Simulation summary

1. Ge4S3Se (P-1, No. 2), nickel in an interstitial position, atomically ordered alloy: HSE distance from the Ni atom to its nearest neighbour, Ge (charge +2) 2.36 Å, distance from the Ni atom to its nearest neighbour, S (charge +1) 2.24 Å, distance from the Ni atom to its nearest neighbour, S (charge 0) 2.13 Å, distance from the Ni atom to its nearest neighbour, S (charge -2) 2.16 Å